First-principles data

ZnTiO₃ [Cmc2₁, No. 36] was studied in GGA-PBEsol, where its bulk modulus K equals 160 GPa.